Compound, Symmetry, Case, Functional, Remark, Line energy of an isolated step (extrapolated from terraces 5.0 to 13.8 Å wide) [meV/Å]
Ti, #194, "alternating A- and B-type close-packed steps on the (0001) surface, unreconstructed, one layer high", DFT-PBEsol, the same calculation in r2SCAN+rVV10 missed its lab check, 78.5